Calculated properties

compound, space group, system, functional, result
Al₂CaZn₂, -, "(100) slab, thickness ~8 Å, Ge replacing the outermost Al atoms", PBEsol, ⟨d_NN⟩ 2.649 Å; thickness d from the bottommost to the topmost atom 6.402 Å; first-neighbor distance from a substitutional site to the film's host atoms 2.572 Å
MgV4GaC2, P-6m2, "(11-20) surface, 4.4 Å film", r2SCAN, DOS within ~0.2 eV of E_F 0.698 states/eV per atom
In₄Mg₇Sn, "P-3m1, no. 164", "neutral vacancy on the magnesium sublattice (V_Mg) (site 4 of 4), supercell of 48 atoms", LDA, DOS within ~0.4 eV of E_F 0.378 states/eV per atom
CoIr, "I4₁/amd, no. 141", -, HISS, DOS within ~0.2 eV of E_F 0.341 states/eV per atom; spin polarization ratio near the Fermi energy 36.81 %; max. atomic spin moment m_s 2.179 μ_B
HfPtS2Se2, P3m1, "neutral S-on-Se antisite (next to 3 Pt), 24-atom cell", DSH+SOC, calculated largest spacing between adjacent energy levels near the Fermi level 1.004 eV; calculated E_gap (HOMO-LUMO) 1.004 eV
Sc6Ga2N, Fm-3m, -, PET-MAD-S 1.6 (machine-learned potential), bulk modulus B 86 GPa
HfPtSe₃Te, "Cm, no. 8", "2D sheet, 1L nanosheet", vdW-DF2, DOS within ~0.2 eV of E_F 0.236 states/eV per atom
ordered W₀.₅Mo₀.₅S₁.₅Se₀.₅, "Pmc2₁, no. 26", "2D sheet, 1L nanosheet", HISS+SOC, calculated E_g^dir 2.123 eV